DFT results

Crystal  Symmetry  Method  Remark  Formation energy [eV/atom]
NaLiSrSiO4  I-4, No. 82  optB88-vdW  -  -2.85
CdCuSb2  Amm2, No. 38  PET-OMat-S (machine-learned potential)  -  0.14
Zr2CrMn2Fe  C2/m, No. 12  r²SCAN  doubtful  -0.12
CaCuAg  Imma, No. 74  LDA  doubtful: it includes the strain energy of another functional's geometry  -0.13
MgNi2B2  I4/mmm, No. 139  RPA@r2SCAN  -  -0.20
ordered Cs0.5Rb0.5S  Pmc2_1, No. 26  PET-OMAD-S+D3(BJ) (machine-learned potential)  -  -1.13
Li3AsSe3S  Cm, No. 8  rSCAN  doubtful: it includes the strain energy of another functional's geometry  -0.86
MnFe2Ga3  Cmmm, No. 65  r²SCAN  -  -0.16